Relaxed structures from a DFT study of S on C's site at the threading edge (a-type) dislocation in SiC (P63mc)

They can include metastable forms and reference structures, such as a clean host or a free molecule. Learned potentials proposed many of the starting structures, and made any amorphous part.

The defect in the perfect supercell (C239SSi240), relaxed in r2SCAN:
480
Lattice="15.3883 -15.992 0 15.3883 15.992 0 0 0 10.0766" pbc="T T T"
Si 12.306 -10.651 -0.001
Si 18.47 -10.651 -0.001
Si 10.769 -7.992 -0.001
Si 13.849 -7.992 0
Si 16.927 -7.992 -0.001
Si 20.008 -7.992 -0.001
Si 6.157 -5.332 -0.001
Si 24.619 -5.332 -0.001
Si 7.697 -2.666 -0.001
Si 23.08 -2.666 -0.001
Si 9.238 0.001 -0.001
Si 21.539 0.001 -0.001
Si 4.617 2.666 0.003
Si 7.698 2.666 -0.001
Si 23.079 2.666 -0.001
Si 26.159 2.666 0.004
Si 6.158 5.333 -0.001
Si 21.543 5.329 -0.001
Si 24.618 5.333 0
Si 10.771 7.991 -0.001
Si 13.849 7.99 -0.001
Si 16.928 7.99 -0.001
Si 20.006 7.991 -0.001
Si 15.388 10.659 0.003
C 13.816 -13.29 1.876
C 16.961 -13.29 1.876
C 12.301 -10.643 1.888
C 15.388 -10.639 1.881
C 18.476 -10.643 1.887
C 7.694 -7.997 1.887
C 10.768 -7.988 1.887
C 13.846 -7.986 1.888
C 16.931 -7.986 1.887
C 20.009 -7.988 1.887
C 6.16 -5.338 1.887
C 9.234 -5.329 1.887
C 12.31 -5.326 1.887
C 15.388 -5.327 1.887
C 18.466 -5.326 1.887
C 21.543 -5.329 1.887
C 24.617 -5.338 1.887
C 4.633 -2.676 1.882
C 7.703 -2.665 1.887
C 10.775 -2.664 1.887
C 13.851 -2.663 1.887
C 16.926 -2.664 1.887
C 20.002 -2.664 1.887
C 23.074 -2.665 1.888
C 26.143 -2.676 1.881
S 0 0.003 1.893
C 3.124 0.01 1.877
C 6.175 0 1.887
C 9.242 0 1.887
C 12.314 0 1.887
C 15.388 0 1.887
C 18.463 0 1.887
C 21.535 0 1.887
C 24.602 0 1.887
C 27.653 0.01 1.877
C 4.629 2.673 1.891
C 7.7 2.666 1.887
C 10.775 2.665 1.887
C 13.85 2.664 1.887
C 16.927 2.664 1.887
C 20.002 2.665 1.887
C 23.077 2.665 1.887
C 26.148 2.673 1.891
C 6.159 5.334 1.887
C 9.233 5.328 1.887
C 12.311 5.327 1.887
C 15.389 5.327 1.887
C 18.466 5.327 1.887
C 21.544 5.328 1.887
C 24.618 5.334 1.887
C 7.694 7.995 1.887
C 10.768 7.988 1.887
C 13.848 7.989 1.887
C 16.929 7.989 1.887
C 20.009 7.987 1.887
C 12.302 10.643 1.887
C 15.389 10.645 1.891
C 18.476 10.642 1.887
C 13.835 13.28 1.877
C 16.942 13.28 1.876
Si 13.846 -11.516 2.52
Si 16.931 -11.516 2.52
Si 9.233 -8.882 2.516
Si 12.305 -8.87 2.518
Si 15.388 -8.867 2.512
Si 18.471 -8.87 2.517
Si 21.544 -8.882 2.516
Si 7.697 -6.222 2.518
Si 10.772 -6.215 2.518
Si 13.848 -6.213 2.518
Si 16.929 -6.213 2.518
Si 20.005 -6.215 2.518
Si 23.08 -6.222 2.518
Si 6.169 -3.562 2.512
Si 9.238 -3.553 2.518
Si 12.312 -3.551 2.517
Si 15.388 -3.551 2.518
Si 18.464 -3.551 2.517
Si 21.539 -3.553 2.518
Si 24.608 -3.562 2.512
Si 4.648 -0.901 2.52
Si 7.709 -0.89 2.518
Si 10.777 -0.888 2.518
Si 13.851 -0.888 2.518
Si 16.926 -0.888 2.518
Si 20 -0.888 2.518
Si 23.068 -0.89 2.518
Si 26.129 -0.902 2.519
Si 3.095 1.787 2.508
Si 6.165 1.78 2.519
Si 9.238 1.777 2.516
Si 12.313 1.777 2.518
Si 15.389 1.776 2.518
Si 18.464 1.776 2.518
Si 21.539 1.777 2.517
Si 24.612 1.78 2.519
Si 27.682 1.787 2.507
Si 4.623 4.449 2.519
Si 7.695 4.441 2.518
Si 10.773 4.44 2.518
Si 13.85 4.44 2.518
Si 16.927 4.439 2.518
Si 20.004 4.44 2.518
Si 23.082 4.441 2.518
Si 26.154 4.449 2.52
Si 9.231 7.104 2.518
Si 12.309 7.102 2.516
Si 15.389 7.104 2.517
Si 18.468 7.102 2.516
Si 21.546 7.104 2.518
Si 10.763 9.76 2.518
Si 13.847 9.761 2.519
Si 16.93 9.761 2.52
Si 20.014 9.759 2.518
Si 12.284 12.416 2.519
Si 15.389 12.417 2.508
Si 18.493 12.415 2.519
Si 15.388 -13.874 2.617
Si 1.824 -1.055 2.614
Si 28.951 -1.056 2.616
C 15.388 -14.187 4.436
C 13.844 -11.537 4.413
C 16.933 -11.536 4.413
C 9.233 -8.883 4.412
C 12.309 -8.877 4.412
C 15.388 -8.877 4.41
C 18.468 -8.876 4.412
C 21.543 -8.883 4.412
C 7.697 -6.22 4.413
C 10.772 -6.216 4.413
C 13.85 -6.215 4.413
C 16.927 -6.215 4.413
C 20.005 -6.216 4.413
C 23.08 -6.221 4.413
C 6.161 -3.557 4.41
C 9.236 -3.554 4.413
C 12.312 -3.552 4.412
C 15.388 -3.552 4.413
C 18.465 -3.552 4.412
C 21.541 -3.554 4.413
C 24.616 -3.557 4.41
C 1.563 -0.903 4.436
C 4.63 -0.89 4.413
C 7.702 -0.89 4.412
C 10.775 -0.888 4.413
C 13.851 -0.888 4.413
C 16.926 -0.888 4.413
C 20.002 -0.888 4.413
C 23.075 -0.89 4.413
C 26.146 -0.89 4.413
C 29.214 -0.903 4.436
C 3.079 1.778 4.409
C 6.159 1.777 4.413
C 9.235 1.776 4.412
C 12.312 1.776 4.413
C 15.388 1.776 4.413
C 18.465 1.776 4.413
C 21.541 1.776 4.412
C 24.617 1.777 4.414
C 27.697 1.778 4.409
C 4.618 4.446 4.414
C 7.695 4.442 4.413
C 10.772 4.441 4.413
C 13.85 4.44 4.413
C 16.927 4.44 4.413
C 20.005 4.441 4.413
C 23.082 4.442 4.413
C 26.159 4.446 4.414
C 9.231 7.105 4.413
C 12.31 7.104 4.412
C 15.388 7.104 4.413
C 18.467 7.104 4.412
C 21.546 7.105 4.413
C 10.767 9.766 4.412
C 13.848 9.768 4.414
C 16.929 9.768 4.414
C 20.01 9.766 4.412
C 12.303 12.426 4.413
C 15.388 12.434 4.409
C 18.474 12.425 4.413
Si 13.831 -13.304 5.047
Si 16.946 -13.304 5.047
Si 15.388 -10.651 5.036
Si 12.303 -10.649 5.038
Si 18.474 -10.649 5.038
Si 7.695 -7.997 5.037
Si 10.77 -7.991 5.037
Si 13.849 -7.99 5.036
Si 16.928 -7.99 5.036
Si 20.007 -7.991 5.037
Si 6.159 -5.334 5.036
Si 9.234 -5.33 5.037
Si 12.311 -5.328 5.037
Si 15.388 -5.327 5.037
Si 18.466 -5.328 5.037
Si 21.542 -5.33 5.037
Si 24.618 -5.334 5.036
Si 4.625 -2.671 5.036
Si 7.699 -2.667 5.036
Si 10.774 -2.665 5.037
Si 13.85 -2.664 5.037
Si 16.927 -2.664 5.037
Si 20.003 -2.665 5.037
Si 23.078 -2.667 5.036
Si 26.152 -2.671 5.036
Si 0 0 5.016
Si 3.106 0.005 5.046
Si 6.169 0.001 5.038
Si 9.239 0 5.037
Si 12.313 0 5.037
Si 15.388 0 5.037
Si 18.464 0 5.037
Si 21.538 0 5.037
Si 24.608 0.001 5.038
Si 27.671 0.005 5.046
Si 4.624 2.67 5.035
Si 7.698 2.666 5.037
Si 10.774 2.665 5.036
Si 13.85 2.664 5.037
Si 16.927 2.664 5.037
Si 20.003 2.665 5.037
Si 23.078 2.666 5.037
Si 26.153 2.67 5.035
Si 6.158 5.333 5.037
Si 9.234 5.329 5.037
Si 12.311 5.328 5.036
Si 15.388 5.328 5.036
Si 18.466 5.328 5.037
Si 21.543 5.329 5.037
Si 24.618 5.333 5.037
Si 7.694 7.995 5.037
Si 10.77 7.99 5.037
Si 13.849 7.99 5.037
Si 16.928 7.99 5.037
Si 20.007 7.99 5.037
Si 12.305 10.648 5.038
Si 18.472 10.648 5.038
Si 15.388 10.651 5.035
Si 13.84 13.298 5.046
Si 16.937 13.298 5.046
C 13.843 -13.315 6.925
C 16.933 -13.314 6.925
C 12.307 -10.655 6.926
C 15.388 -10.656 6.925
C 18.47 -10.655 6.925
C 7.694 -7.996 6.925
C 10.77 -7.993 6.925
C 13.849 -7.992 6.925
C 16.928 -7.993 6.925
C 20.006 -7.993 6.925
C 6.157 -5.332 6.925
C 9.233 -5.33 6.925
C 12.311 -5.329 6.925
C 15.389 -5.329 6.925
C 18.466 -5.329 6.925
C 21.544 -5.33 6.925
C 24.62 -5.332 6.925
C 4.62 -2.668 6.925
C 7.696 -2.666 6.925
C 10.773 -2.665 6.925
C 13.85 -2.665 6.925
C 16.927 -2.665 6.925
C 20.004 -2.665 6.925
C 23.08 -2.666 6.925
C 26.157 -2.668 6.925
C 0.001 0 6.91
C 3.091 -0.001 6.925
C 6.162 0 6.925
C 9.236 0 6.925
C 12.312 0 6.925
C 15.388 0 6.925
C 18.465 0 6.925
C 21.54 0 6.925
C 24.615 0 6.926
C 27.686 -0.001 6.925
C 4.62 2.667 6.925
C 7.697 2.666 6.926
C 10.773 2.665 6.925
C 13.85 2.664 6.925
C 16.927 2.664 6.925
C 20.004 2.665 6.925
C 23.08 2.666 6.926
C 26.157 2.668 6.925
C 6.157 5.332 6.925
C 9.234 5.329 6.925
C 12.311 5.329 6.925
C 15.388 5.328 6.925
C 18.466 5.328 6.925
C 21.543 5.329 6.925
C 24.619 5.332 6.926
C 7.694 7.996 6.925
C 10.771 7.992 6.925
C 13.849 7.992 6.926
C 16.928 7.992 6.926
C 20.006 7.992 6.925
C 12.308 10.654 6.925
C 15.388 10.656 6.925
C 18.469 10.654 6.925
C 13.842 13.315 6.925
C 16.934 13.314 6.925
Si 1.559 0.9 7.521
Si 29.218 0.9 7.522
Si 15.389 14.191 7.522
Si 12.299 -12.427 7.559
Si 15.388 -12.428 7.558
Si 18.477 -12.427 7.559
Si 10.767 -9.768 7.558
Si 13.847 -9.767 7.557
Si 16.93 -9.767 7.557
Si 20.009 -9.768 7.558
Si 9.232 -7.106 7.557
Si 12.309 -7.105 7.557
Si 15.388 -7.104 7.557
Si 18.467 -7.105 7.557
Si 21.545 -7.106 7.557
Si 4.619 -4.448 7.557
Si 7.696 -4.443 7.557
Si 10.772 -4.441 7.557
Si 13.85 -4.441 7.557
Si 16.927 -4.441 7.557
Si 20.005 -4.441 7.557
Si 23.081 -4.443 7.557
Si 26.158 -4.448 7.557
Si 3.086 -1.782 7.557
Si 6.161 -1.777 7.557
Si 9.236 -1.777 7.557
Si 12.312 -1.777 7.557
Si 15.388 -1.777 7.557
Si 18.465 -1.777 7.557
Si 21.541 -1.777 7.557
Si 24.616 -1.777 7.557
Si 27.691 -1.782 7.558
Si 4.631 0.893 7.559
Si 7.701 0.889 7.558
Si 10.775 0.888 7.557
Si 13.85 0.888 7.557
Si 16.926 0.888 7.557
Si 20.002 0.888 7.557
Si 23.076 0.889 7.558
Si 26.146 0.893 7.559
Si 6.161 3.557 7.558
Si 9.236 3.554 7.557
Si 12.312 3.552 7.557
Si 15.388 3.552 7.557
Si 18.465 3.552 7.557
Si 21.541 3.554 7.557
Si 24.616 3.557 7.559
Si 7.696 6.219 7.557
Si 10.772 6.216 7.557
Si 13.85 6.215 7.557
Si 16.927 6.215 7.557
Si 20.005 6.216 7.557
Si 23.08 6.219 7.557
Si 9.233 8.882 7.557
Si 12.309 8.877 7.558
Si 15.388 8.877 7.559
Si 18.468 8.877 7.558
Si 21.544 8.882 7.557
Si 13.846 11.534 7.559
Si 16.931 11.534 7.559
C 12.304 -12.429 9.45
C 18.472 -12.43 9.45
C 13.846 -9.769 9.45
C 16.93 -9.769 9.45
C 4.617 -4.446 9.45
C 26.16 -4.447 9.45
C 6.159 -1.776 9.45
C 24.618 -1.776 9.45
C 1.557 0.899 9.419
C 4.626 0.89 9.45
C 26.15 0.89 9.45
C 29.219 0.899 9.419
C 13.846 11.539 9.45
C 16.931 11.539 9.45
C 15.388 14.193 9.42
C 15.388 -12.435 9.453
C 10.768 -9.769 9.451
C 20.009 -9.769 9.451
C 9.231 -7.105 9.451
C 12.309 -7.105 9.451
C 15.388 -7.105 9.451
C 18.467 -7.105 9.451
C 21.546 -7.106 9.451
C 7.694 -4.442 9.451
C 10.771 -4.441 9.451
C 13.849 -4.441 9.451
C 16.927 -4.441 9.451
C 20.005 -4.441 9.451
C 23.082 -4.442 9.451
C 3.079 -1.778 9.453
C 9.235 -1.776 9.451
C 12.312 -1.776 9.451
C 15.388 -1.777 9.451
C 18.465 -1.776 9.451
C 21.542 -1.776 9.451
C 27.697 -1.778 9.453
C 7.699 0.889 9.451
C 10.775 0.888 9.451
C 13.85 0.888 9.451
C 16.926 0.888 9.451
C 20.002 0.888 9.451
C 23.077 0.89 9.451
C 6.157 3.555 9.453
C 9.235 3.553 9.451
C 12.312 3.552 9.451
C 15.388 3.552 9.451
C 18.465 3.552 9.451
C 21.541 3.553 9.451
C 24.619 3.555 9.453
C 7.696 6.219 9.451
C 10.772 6.216 9.451
C 13.85 6.215 9.451
C 16.927 6.215 9.451
C 20.005 6.216 9.451
C 23.08 6.219 9.451
C 9.233 8.883 9.451
C 12.31 8.878 9.451
C 15.388 8.881 9.453
C 18.467 8.878 9.451
C 21.543 8.883 9.451
Si 0 0 9.781
Si 13.837 -13.315 10.068
Si 16.939 -13.315 10.068
Si 15.388 -10.647 10.074
Si 7.694 -7.997 10.075
Si 9.233 -5.329 10.075
Si 12.31 -5.328 10.075
Si 15.388 -5.328 10.075
Si 18.466 -5.328 10.075
Si 21.543 -5.329 10.075
Si 4.627 -2.672 10.074
Si 10.774 -2.665 10.075
Si 13.85 -2.665 10.075
Si 16.927 -2.665 10.075
Si 20.003 -2.665 10.075
Si 26.15 -2.672 10.074
Si 3.093 0.005 10.068
Si 6.165 -0.001 10.075
Si 12.313 0 10.075
Si 15.388 0 10.075
Si 18.464 0 10.075
Si 24.611 -0.001 10.075
Si 27.683 0.005 10.068
Si 10.773 2.664 10.075
Si 13.85 2.664 10.075
Si 16.927 2.664 10.075
Si 20.003 2.664 10.075
Si 9.234 5.329 10.075
Si 12.311 5.328 10.075
Si 15.388 5.328 10.075
Si 18.466 5.328 10.075
Si 7.694 7.995 10.075
Si 12.305 10.652 10.075
Si 18.472 10.652 10.075
Si 13.846 13.309 10.068
Si 16.931 13.309 10.068

The defect in the perfect supercell (C239SSi240, charge +1, net moment 1 μB), relaxed in r2SCAN:
480
Lattice="15.3883 -15.992 0 15.3883 15.992 0 0 0 10.0766" pbc="T T T"
Si 13.832 -13.318 0.001
Si 12.302 -10.655 -0.001
Si 15.373 -10.615 0
Si 18.485 -10.614 0
Si 16.928 -7.978 -0.001
Si 20.012 -7.979 -0.001
Si 4.649 -2.702 0
Si 7.71 -2.673 -0.001
Si 6.206 -0.008 0
Si 9.252 -0.001 -0.001
Si 27.673 -0.021 0.012
Si 4.636 2.676 0.005
Si 7.706 2.668 -0.001
Si 6.164 5.338 -0.001
Si 13.818 13.314 0.011
Si 16.926 13.306 0.001
Si 16.929 -13.069 0.083
Si 3.302 -0.128 0.082
Si 30.357 -0.243 0.171
C 13.847 -13.325 1.885
C 16.931 -13.3 1.909
C 12.309 -10.658 1.886
C 15.386 -10.648 1.887
C 18.472 -10.647 1.888
C 7.696 -7.998 1.887
C 10.772 -7.995 1.887
C 13.848 -7.989 1.887
C 16.928 -7.988 1.888
C 20.008 -7.989 1.887
C 6.16 -5.336 1.887
C 9.236 -5.332 1.887
C 12.311 -5.328 1.887
C 15.389 -5.326 1.887
C 18.466 -5.326 1.887
C 21.543 -5.328 1.887
C 24.618 -5.333 1.887
C 4.627 -2.675 1.887
C 7.701 -2.668 1.888
C 10.776 -2.665 1.887
C 13.851 -2.663 1.887
C 16.927 -2.663 1.887
C 20.003 -2.663 1.887
C 23.078 -2.665 1.887
C 26.155 -2.668 1.887
C 0.005 0.002 1.945
C 3.103 -0.011 1.909
C 6.171 -0.002 1.887
C 9.242 0 1.887
C 12.315 0.001 1.887
C 15.389 0.002 1.887
C 18.465 0.001 1.887
C 21.539 0.001 1.887
C 24.61 -0.001 1.887
C 27.671 0.007 1.899
C 4.624 2.669 1.886
C 7.699 2.666 1.887
C 10.775 2.666 1.887
C 13.851 2.666 1.887
C 16.928 2.666 1.887
C 20.004 2.666 1.887
C 23.081 2.666 1.887
C 26.156 2.669 1.886
C 6.158 5.333 1.887
C 9.234 5.33 1.887
C 12.312 5.33 1.887
C 15.389 5.33 1.887
C 18.467 5.33 1.887
C 21.544 5.33 1.887
C 24.621 5.332 1.887
C 7.694 7.996 1.887
C 10.77 7.992 1.887
C 13.849 7.994 1.887
C 16.928 7.993 1.887
C 20.006 7.994 1.887
C 12.304 10.652 1.887
C 15.39 10.655 1.886
C 18.469 10.657 1.886
C 13.842 13.298 1.899
C 16.928 13.322 1.885
Si 15.378 -14.207 2.52
Si 13.844 -11.541 2.517
Si 16.929 -11.506 2.534
Si 9.233 -8.885 2.518
Si 12.309 -8.88 2.518
Si 15.386 -8.867 2.52
Si 18.47 -8.866 2.52
Si 21.547 -8.878 2.518
Si 7.7 -6.224 2.518
Si 10.775 -6.219 2.518
Si 13.85 -6.212 2.519
Si 16.928 -6.209 2.519
Si 20.006 -6.211 2.519
Si 23.081 -6.217 2.518
Si 6.168 -3.566 2.52
Si 9.242 -3.557 2.519
Si 12.315 -3.552 2.519
Si 21.541 -3.551 2.519
Si 24.615 -3.556 2.518
Si 15.39 -3.549 2.519
Si 18.466 -3.549 2.519
Si 1.541 -0.902 2.52
Si 4.655 -0.91 2.534
Si 7.713 -0.894 2.52
Si 10.781 -0.889 2.519
Si 13.854 -0.887 2.519
Si 16.928 -0.886 2.519
Si 20.002 -0.886 2.519
Si 23.074 -0.889 2.518
Si 26.142 -0.89 2.523
Si 29.203 -0.909 2.496
Si 3.094 1.786 2.515
Si 6.169 1.777 2.519
Si 9.242 1.777 2.518
Si 12.315 1.778 2.518
Si 15.39 1.778 2.518
Si 18.466 1.778 2.518
Si 21.541 1.777 2.518
Si 24.616 1.775 2.518
Si 27.684 1.776 2.521
Si 7.7 4.445 2.518
Si 10.775 4.443 2.518
Si 13.851 4.442 2.518
Si 16.928 4.442 2.518
Si 20.005 4.441 2.518
Si 23.081 4.441 2.518
Si 26.156 4.444 2.517
Si 4.624 4.453 2.519
Si 9.234 7.107 2.518
Si 12.311 7.106 2.518
Si 15.388 7.105 2.518
Si 18.467 7.104 2.518
Si 21.545 7.105 2.518
Si 10.767 9.768 2.518
Si 13.846 9.769 2.518
Si 16.927 9.767 2.517
Si 20.008 9.767 2.518
Si 12.3 12.423 2.523
Si 15.38 12.424 2.521
Si 18.471 12.428 2.517
C 15.386 -14.21 4.407
C 13.85 -11.545 4.411
C 16.928 -11.53 4.413
C 9.235 -8.885 4.413
C 12.312 -8.882 4.412
C 15.388 -8.876 4.413
C 18.468 -8.877 4.413
C 21.543 -8.883 4.413
C 7.698 -6.221 4.412
C 10.774 -6.219 4.413
C 13.85 -6.215 4.413
C 16.927 -6.214 4.413
C 20.004 -6.215 4.413
C 23.08 -6.22 4.413
C 6.163 -3.559 4.413
C 9.238 -3.555 4.413
C 12.313 -3.552 4.413
C 15.389 -3.551 4.413
C 18.465 -3.551 4.413
C 21.541 -3.553 4.413
C 24.615 -3.557 4.411
C 1.543 -0.894 4.407
C 4.635 -0.898 4.413
C 7.703 -0.891 4.413
C 10.777 -0.889 4.413
C 13.852 -0.887 4.413
C 16.927 -0.887 4.413
C 20.003 -0.887 4.413
C 23.078 -0.889 4.413
C 26.15 -0.893 4.415
C 29.217 -0.901 4.403
C 3.08 1.778 4.403
C 6.158 1.776 4.413
C 9.236 1.777 4.413
C 12.312 1.777 4.413
C 15.389 1.778 4.413
C 18.466 1.778 4.413
C 21.543 1.777 4.413
C 24.62 1.776 4.413
C 27.698 1.778 4.415
C 4.617 4.444 4.413
C 7.695 4.442 4.413
C 10.773 4.442 4.413
C 13.85 4.442 4.413
C 16.928 4.442 4.413
C 20.005 4.442 4.413
C 23.083 4.442 4.413
C 26.16 4.443 4.412
C 9.232 7.106 4.413
C 12.31 7.107 4.413
C 15.389 7.107 4.413
C 18.467 7.107 4.413
C 21.545 7.106 4.412
C 10.768 9.769 4.412
C 13.848 9.772 4.413
C 16.928 9.771 4.412
C 20.008 9.771 4.412
C 12.302 12.432 4.415
C 15.389 12.436 4.415
C 18.471 12.435 4.411
Si 13.841 -13.32 5.032
Si 16.925 -13.306 4.998
Si 12.306 -10.657 5.035
Si 15.381 -10.647 5.036
Si 18.473 -10.647 5.037
Si 7.696 -7.999 5.037
Si 10.771 -7.995 5.036
Si 13.847 -7.988 5.036
Si 16.927 -7.986 5.037
Si 20.008 -7.988 5.037
Si 6.16 -5.338 5.036
Si 9.236 -5.333 5.037
Si 12.312 -5.328 5.037
Si 15.389 -5.325 5.037
Si 18.467 -5.325 5.037
Si 21.544 -5.327 5.037
Si 24.619 -5.332 5.036
Si 4.626 -2.68 5.035
Si 7.703 -2.67 5.037
Si 10.777 -2.665 5.037
Si 13.852 -2.663 5.037
Si 16.928 -2.662 5.037
Si 20.004 -2.663 5.037
Si 23.079 -2.665 5.037
Si 26.151 -2.67 5.036
Si 3.095 -0.013 4.998
Si 6.172 -0.002 5.037
Si 9.243 0 5.037
Si 12.316 0.001 5.037
Si 15.39 0.002 5.037
Si 18.465 0.002 5.037
Si 21.541 0.001 5.037
Si 24.614 -0.001 5.038
Si 27.686 -0.005 5.033
Si 30.751 -0.015 4.99
Si 4.624 2.669 5.032
Si 7.702 2.668 5.036
Si 10.777 2.667 5.037
Si 13.852 2.666 5.037
Si 16.928 2.666 5.037
Si 20.004 2.665 5.037
Si 23.08 2.665 5.037
Si 26.155 2.666 5.037
Si 6.161 5.335 5.036
Si 9.237 5.332 5.036
Si 12.313 5.331 5.037
Si 15.39 5.33 5.037
Si 18.466 5.329 5.037
Si 21.544 5.329 5.037
Si 24.62 5.33 5.036
Si 7.696 7.998 5.037
Si 10.772 7.995 5.037
Si 13.85 7.994 5.037
Si 16.928 7.993 5.036
Si 20.006 7.992 5.036
Si 12.306 10.656 5.037
Si 15.387 10.656 5.037
Si 18.468 10.653 5.035
Si 13.839 13.318 5.033
Si 16.929 13.315 5.031
C 13.848 -13.322 6.922
C 16.928 -13.306 6.896
C 12.31 -10.659 6.924
C 15.389 -10.653 6.924
C 18.468 -10.654 6.925
C 7.696 -7.997 6.925
C 10.773 -7.995 6.925
C 13.85 -7.991 6.925
C 16.928 -7.99 6.925
C 20.006 -7.991 6.925
C 6.16 -5.334 6.924
C 9.236 -5.331 6.925
C 12.312 -5.328 6.925
C 15.389 -5.327 6.925
C 18.466 -5.327 6.925
C 21.543 -5.329 6.925
C 24.619 -5.332 6.925
C 4.624 -2.67 6.924
C 7.7 -2.667 6.925
C 10.775 -2.665 6.925
C 13.851 -2.664 6.925
C 16.927 -2.663 6.925
C 20.003 -2.664 6.925
C 23.079 -2.665 6.925
C 26.153 -2.669 6.921
C 3.096 -0.01 6.896
C 6.163 -0.002 6.925
C 9.238 -0.001 6.925
C 12.314 0.001 6.925
C 15.389 0.001 6.925
C 18.465 0.001 6.925
C 21.541 0 6.925
C 24.617 -0.001 6.925
C 27.692 -0.003 6.921
C 30.758 -0.011 6.89
C 4.618 2.666 6.928
C 7.697 2.665 6.925
C 10.774 2.665 6.925
C 13.851 2.666 6.925
C 16.928 2.666 6.925
C 20.005 2.666 6.925
C 23.082 2.665 6.925
C 26.159 2.665 6.926
C 6.157 5.332 6.925
C 9.234 5.33 6.925
C 12.311 5.33 6.925
C 15.389 5.33 6.925
C 18.466 5.33 6.925
C 21.544 5.33 6.925
C 24.622 5.33 6.925
C 7.694 7.996 6.925
C 10.771 7.994 6.925
C 13.849 7.995 6.925
C 16.928 7.995 6.925
C 20.006 7.994 6.925
C 12.307 10.658 6.925
C 15.387 10.659 6.926
C 18.468 10.658 6.924
C 13.844 13.322 6.921
C 16.931 13.322 6.922
Si 1.536 0.886 7.292
Si 15.377 -12.424 7.542
Si 18.476 -12.424 7.543
Si 3.085 -1.795 7.542
Si 4.634 0.889 7.543
Si 29.219 0.893 7.542
Si 15.383 14.196 7.542
Si 12.302 -12.434 7.556
Si 10.768 -9.771 7.556
Si 13.842 -9.763 7.554
Si 16.927 -9.76 7.554
Si 20.012 -9.762 7.554
Si 9.233 -7.109 7.556
Si 12.309 -7.103 7.556
Si 15.387 -7.1 7.556
Si 18.468 -7.1 7.556
Si 21.547 -7.102 7.556
Si 4.621 -4.454 7.554
Si 7.699 -4.447 7.556
Si 10.774 -4.441 7.556
Si 13.85 -4.439 7.557
Si 16.928 -4.437 7.557
Si 20.005 -4.438 7.557
Si 23.081 -4.441 7.557
Si 26.156 -4.446 7.557
Si 6.166 -1.783 7.554
Si 9.24 -1.778 7.556
Si 12.315 -1.775 7.557
Si 15.39 -1.774 7.557
Si 18.466 -1.774 7.557
Si 21.541 -1.775 7.557
Si 24.616 -1.778 7.557
Si 27.687 -1.784 7.553
Si 7.708 0.89 7.554
Si 10.779 0.89 7.556
Si 13.853 0.89 7.557
Si 16.928 0.89 7.557
Si 20.003 0.889 7.557
Si 23.078 0.888 7.557
Si 26.151 0.887 7.56
Si 6.165 3.559 7.555
Si 9.24 3.556 7.556
Si 12.315 3.555 7.556
Si 15.39 3.554 7.557
Si 18.466 3.553 7.557
Si 21.542 3.553 7.557
Si 24.617 3.554 7.557
Si 7.699 6.222 7.556
Si 10.775 6.219 7.556
Si 13.851 6.218 7.556
Si 16.928 6.217 7.556
Si 20.005 6.216 7.556
Si 23.082 6.217 7.556
Si 9.234 8.884 7.556
Si 12.31 8.881 7.557
Si 15.388 8.88 7.557
Si 18.467 8.878 7.556
Si 21.546 8.879 7.556
Si 13.844 11.542 7.56
Si 16.927 11.539 7.556
C 15.373 -12.404 9.447
C 18.488 -12.405 9.447
C 13.839 -9.758 9.449
C 20.018 -9.757 9.449
C 4.624 -4.459 9.449
C 3.099 -1.808 9.447
C 27.677 -1.79 9.44
C 4.656 0.89 9.447
C 7.715 0.891 9.449
C 29.187 0.916 9.428
C 6.161 3.556 9.45
C 15.387 14.156 9.428
C 12.306 -12.432 9.45
C 10.769 -9.77 9.45
C 16.929 -9.76 9.451
C 9.233 -7.108 9.451
C 12.308 -7.102 9.45
C 15.387 -7.101 9.451
C 18.468 -7.101 9.451
C 21.547 -7.102 9.45
C 7.698 -4.446 9.451
C 10.773 -4.441 9.451
C 13.85 -4.439 9.451
C 16.927 -4.439 9.451
C 20.005 -4.439 9.451
C 23.081 -4.441 9.451
C 26.155 -4.449 9.451
C 6.167 -1.782 9.451
C 9.239 -1.777 9.451
C 12.314 -1.775 9.451
C 15.389 -1.775 9.451
C 18.465 -1.775 9.451
C 21.54 -1.776 9.451
C 24.613 -1.778 9.451
S 1.494 0.862 9.471
C 10.78 0.89 9.45
C 13.852 0.89 9.451
C 16.927 0.89 9.451
C 20.002 0.889 9.451
C 23.074 0.889 9.451
C 26.143 0.886 9.453
C 9.237 3.555 9.45
C 12.313 3.554 9.451
C 15.389 3.554 9.451
C 18.466 3.554 9.451
C 21.542 3.554 9.451
C 24.619 3.554 9.451
C 7.698 6.22 9.45
C 10.773 6.217 9.451
C 13.85 6.217 9.451
C 16.928 6.217 9.451
C 20.005 6.217 9.451
C 23.082 6.217 9.451
C 9.232 8.882 9.451
C 12.308 8.876 9.451
C 15.389 8.881 9.451
C 18.467 8.879 9.45
C 21.547 8.878 9.45
C 13.839 11.535 9.453
C 16.93 11.542 9.45
Si 7.696 -8 10.075
Si 10.771 -7.994 10.075
Si 13.845 -7.981 10.075
Si 6.165 -5.344 10.075
Si 9.238 -5.333 10.075
Si 12.312 -5.326 10.075
Si 15.389 -5.323 10.075
Si 18.467 -5.322 10.075
Si 21.544 -5.325 10.075
Si 24.618 -5.333 10.075
Si 10.779 -2.665 10.075
Si 13.852 -2.662 10.075
Si 16.928 -2.661 10.075
Si 20.003 -2.662 10.075
Si 23.077 -2.664 10.075
Si 26.145 -2.674 10.073
Si 12.318 0.001 10.075
Si 15.391 0.002 10.075
Si 18.465 0.002 10.075
Si 21.538 0.001 10.075
Si 24.608 -0.001 10.075
Si 10.778 2.666 10.075
Si 13.853 2.666 10.075
Si 16.928 2.666 10.075
Si 20.003 2.665 10.075
Si 23.079 2.665 10.075
Si 26.152 2.662 10.075
Si 9.238 5.332 10.075
Si 12.313 5.33 10.075
Si 15.389 5.329 10.075
Si 18.466 5.329 10.075
Si 21.543 5.329 10.075
Si 24.619 5.33 10.075
Si 7.696 7.999 10.075
Si 10.771 7.992 10.075
Si 13.848 7.992 10.075
Si 16.927 7.991 10.075
Si 20.006 7.99 10.075
Si 18.467 10.649 10.075
Si 12.303 10.65 10.075
Si 15.382 10.655 10.075
